Computed values

[PET-OMAD-S (machine-learned potential)] vanadium molybdenum germanide VMoGe4 (space group C2/m, #12): minimum optical phonon frequency ω_min at the Γ point (imaginary modes negative) = 132.2 cm^-1
[vdW-DF2] Ir4As4Te3Se (space group R3, #146): formation enthalpy = -0.30 eV per atom
[PET-MAD-S 1.6 (machine-learned potential)] Mg-Ru-Zn-Ga compound MgRu2ZnGa2 (space group P-3m1, #164): formation enthalpy = -0.25 eV per atom
[PBEsol] ZrSn2Ga (space group I4/mmm): minimum optical phonon frequency ω_min at the Γ point (imaginary modes negative) = 80.79 cm^-1
[PBEsol] CaLaPdCu (space group Amm2): minimum optical phonon frequency ω_min at the Γ point (imaginary modes negative) = 91.97 cm^-1
[r2SCAN] Fe-Pt-Pd compound Fe2PtPd (space group P4/mmm, #123), (001) plane strained biaxially by +1.6%: V/N = 14.0 Å^3/atom
[HSE06] Ti-Rh compound TiRh2 (space group Cmmm, #65), (001) plane strained biaxially by +1%: electronic density of states near the Fermi level (within about 0.2 eV) = 0.467 states/eV per atom, strain-induced change in total energy = 2.933 meV per atom, ⟨σ_∥⟩ (tension positive) = 3.369 GPa
[HISS] Cu2InAlSe3S (space group P1, #1): V/N = 22.2 Å^3/atom
[PBEsol] ordered Ge0.25Sn0.75 (space group Cmme, #67): formation enthalpy = 0.12 eV per atom
[SevenNet-0 (machine-learned potential)] Ca-Zn-Ga compound CaZnGa2 (space group Cmcm, #63) (remark: without LO-TO splitting): highest Γ-point phonon frequency = 175 cm^-1
[r2SCAN-L] Ta5NbRh2 (space group P-4m2): electronic density of states near the Fermi level (within about 0.2 eV) = 0.517 states/eV per atom
[PBEsol] Hg3S2Te (space group P3m1, #156): G_Hill = 13.55 GPa, Hill Young's modulus E_H = 37.35 GPa, c11 = 73.84 GPa, c12 = 40.74 GPa, c13 = 36.80 GPa, c33 = 84.69 GPa
[HSE06+D3(BJ)] AsSbOS2 (space group P4/nmm, #129): computed electronic band gap = 0.00 eV
[r2SCAN] hexagonal LiO, (0001) plane strained biaxially by +0.8%: strain-induced change in total energy = 0.064 meV per atom, ⟨σ_∥⟩ (tension positive) = 1.964 GPa
[r2SCAN] lithium silver tantalum oxide LiAgTa2O6 (space group R3, #146): direction-averaged optical dielectric constant = 5.159, directionally averaged long-wavelength refractive index = 2.271, birefringence (n_e − n_o) = -0.025
[HSEsol] Sc-Rh-Ni-Cd compound ScRhNiCd (space group F-43m, #216): V/N = 15.2 Å^3/atom